DFT results

| Compound | Space group | Case | Theory | Remark | Result |
|---|---|---|---|---|---|
| α-Al2O3 | - | germanium incorporated on the aluminum sublattice next to the oxygen self-interstitial (Ge_Al–O_i), in its lowest form at each charge | r²SCAN | the pair may not be bound; not checked against measurements | relaxation volume (charge state +1, electron reservoir at the VBM) 9.8 Å^3; V_rel (q = +1, EF = CBM) 17.7 Å^3; slope of defect formation energy vs. (001) biaxial tensile strain, charge state +1, Fermi level at VBM -183 meV/%; dE_f/dε for uniaxial stress ∥ [100] (ε > 0 in tension, q = +1, EF = E_VBM, min. over orientations) -83 meV/%; max ∂E_form/∂ε for [100] uniaxial stress, tension positive, maximum taken over orientations, charge state q = +1, εF = VBM -28 meV/% |
| 4H-SiC | P6_3mc | vanadium incorporated on the silicon sublattice next to the carbon vacancy, in its lowest form at each charge | r²SCAN | not checked against measurements | relaxation volume (charge state +1, electron reservoir at the VBM) -0.1 Å^3; V_rel (q = +1, EF = CBM) 0.3 Å^3; slope of defect formation energy vs. (001) biaxial tensile strain, charge state +1, Fermi level at VBM -71 meV/%; formation energy change per unit tensile strain under [100] uniaxial stress, q = +1, EF at the valence band maximum -28 meV/% |